crystal, case, theory, remark, lattice thermal conductivity at 200 K [W/(m K)], lattice thermal conductivity at 400 K [W/(m K)], lattice thermal conductivity at 600 K [W/(m K)]
beta-carborundum, "interstitial fluorine atom, [defect] = 1×10²⁰ cm⁻³, q = -1, ignoring scattering from mobile carriers", PBEsol (partly with r²SCAN force constants) + T-matrix and Boltzmann transport, the same calculation in r2SCAN missed its lab check on dopants that give free carriers; the defect's scattering is probably a little low; may not be converged in the phonon mesh, 463, 218, 146